Computed values

| crystal | space group | system | method | remark | result |
|---|---|---|---|---|---|
| Co₃NiMn₄ | Im3̄m | - | PET-OMat-S (machine-learned potential) | - | shear modulus (Hill average) 85.87 GPa; Young's modulus (Hill average) 219.2 GPa; highest zone-centre vibration of the computed cell 291.9 cm⁻¹; energy of mixing from NiMn and CoMn in the Pm-3m structure 0.231 meV/atom; Poisson's ratio (Hill average) 0.276; longitudinal speed of sound in a polycrystal 5.903 km/s |
| Ti6Ni7Al16 | Fm-3m | Zn substituting for Al (12-fold site), 1 in 16 | HSE06 hybrid DFT | - | substitution energy 0.65 eV |
| (110) LaSc₅Zn₄ surface | P4/mmm | 4.7 Å film | r2SCAN meta-GGA | - | density of states within about 0.2 eV of the Fermi level 1.268 states/eV per atom |
| D03 Fe3Ga | Fm-3m | Mg substituting for Ga, 1 in 8 | PBEsol+DMFT | - | largest lasting moment of a d shell in the paramagnet 2.332 μB; largest instantaneous moment of a d shell 2.617 μB |
| (110) Mg₂Y₃Ag surface | P4/mmm | 7.8 Å film | r2SCAN meta-GGA | - | density of states within about 0.2 eV of the Fermi level 1.117 states/eV per atom |
| Fe₇NiB₄ | Amm2 | neutral Fe vacancy (V_Fe) (site 1 of 5), 36-atom cell | DFT (PBEsol) | - | density of states within about 0.4 eV of the Fermi level 0.809 states/eV per atom; spin polarisation near the Fermi level -9.72 %; net spin moment of the cell 33.41 μB; largest spin moment on one atom 2.060 μB |
| ScGeSe | P4/nmm | - | DFT-LDA | - | bulk modulus 92 GPa |
| (100) TaMo surface | C2/m | 4.0 Å film | DFT (PBEsol) | - | density of states within about 0.2 eV of the Fermi level 1.256 states/eV per atom |
| Ga₂SSe₂ | Cc | neutral Se vacancy (V_Se) (site 1 of 2), 30-atom cell, from the pure elements | r2SCAN meta-GGA | - | formation energy 2.89 eV |
| (100) Ba₂IrO₄ surface | I4/mmm | 8.0 Å film | HSE03 | doubtful: it includes the strain energy of another functional's geometry | surface energy 0.89 J/m² |
| Fe₆PdNi₅ | Cmmm | neutral Fe vacancy (V_Fe) (next to 4 Fe, 6 Ni and 2 Pd), 36-atom cell | GAM | - | density of states within about 0.4 eV of the Fermi level 0.801 states/eV per atom; spin polarisation near the Fermi level -66.11 %; largest spin moment on one atom 3.022 μB |
| Hf5S8 | R-3m | - | r2SCAN meta-GGA | - | density of states within about 0.4 eV of the Fermi level 0.306 states/eV per atom |
| Zr₂NiZn₃ | P6₃/mmc | substitutional Ta on the Zr site (Ta_Zr), 1 in 12 | r2SCAN meta-GGA | - | density of states within about 0.4 eV of the Fermi level 0.812 states/eV per atom |
| Ru₂Pt₂NiAl₅ | P4/mmm | - | DFT (PBEsol) | - | formation energy -0.81 eV per atom |
| ThFe₄P₁₂ | Im3̄ | - | DFT (PBEsol) | - | calculated widest gap near the Fermi level 0.516 eV; calculated gap between filled and empty levels 0.516 eV |
| AuAg4Al | Cmmm | neutral Ag vacancy (site 1 of 2), 36-atom cell, from the pure elements | r2SCAN+D4+SOC | doubtful: it includes the strain energy of another functional's geometry | formation energy 0.86 eV |
| LaTaGe | P4/nmm | (100) surface, 4.0 Å film | r2SCAN meta-GGA | - | mean distance to the nearest neighbour 2.755 Å; distance between the film's outermost nuclei 2.174 Å; shortest distance between two atoms 2.655 Å |
| Cs4Pb2Cl4I3Br | Amm2 | - | DFT (PBEsol) | - | formation energy -1.57 eV per atom |
| Ca₂IrPd₃Sn₄ | P4̄m2 | - | r2SCAN meta-GGA | - | lattice constant a 4.393 Å; lattice constant c 11.33 Å |
| silica (SiO₂) | P6₃22 | substitutional Te on the Si site (Te_Si), 1 in 12 | HSE06 hybrid DFT | - | lattice constant a 5.062 Å; lattice constant c 8.814 Å; mean distance from the doped site to its 4 nearest neighbours 2.003 Å; change in volume per atom 2.350 % |
| Hf5CdSi4 | P1 | close pair | HSE06 hybrid DFT | doubtful: it includes the strain energy of another functional's geometry | interaction energy of the pair (negative for attraction) 1.461 eV |
| NaIrPb₂O₆ | R3 | substitutional vanadium on the Pb site (site 1 of 2), 1 in 6 | r2SCAN-L | - | density of states within about 0.4 eV of the Fermi level 0.442 states/eV per atom |
| Mg₄PtPdGe₂ | - | (112̄0)-oriented film, about 9 Å thick, with Cd for the outermost Mg | HSE06 hybrid DFT | doubtful: this k-mesh is coarse for a metal | work function 4.30 eV |
| Mg₃VO₄ | Cmmm | substitutional Cr on the vanadium site (Cr_V), 1 in 4 | RS-DDH | - | calculated widest gap near the Fermi level 3.260 eV; calculated gap between filled and empty levels 3.260 eV; net spin moment of the cell 1 μB; largest spin moment on one atom 3.339 μB |